First-principles data

formula; symmetry; case; functional; remark; result
Hf3PtAl3Ge2; No. 189; -; SevenNet-0 (machine-learned potential); -; bulk modulus B0 113 GPa
TiCuGeSi(100); No. 129; 9.0 Å slab; HSE06; doubtful: it includes the strain energy of another functional's geometry; surface energy σ 2.0 J m-2
parkerite-type Ni3Bi2Se2; -; Pd incorporated on the Ni sublattice (site 1 of 3), 1-in-12 replacement; HSE06; -; ΔE_sub -0.3 eV
YZnIn6; P4/mmm; neutral Zn-on-Y antisite, 32-atom cell; PBEsol; -; electronic DOS in a window of about ±0.4 eV centered on the Fermi energy 0.472 states/eV per atom
Ca2Pt3InAl4; No. 115; -; PET-OMat-S (machine-learned potential); -; "elastic stiffness constant C44 26.62 GPa; Poisson's ratio (Voigt–Reuss–Hill average) 0.378"
Ir2InO6; No. 162; neutral interstitial In, 27-atom host supercell; r2SCAN; -; maximum atomic displacement in the host lattice 2.073 angstrom
Ti2CrIr; P4/mmm; -; r2SCAN; -; V/N 14 Å3/atom
Cd2HfSnO6; No. 146; Bi incorporated on the Sn sublattice, 1-in-4 replacement; optPBE-vdW; doubtful: it includes the strain energy of another functional's geometry; ΔE_sub 2.6 eV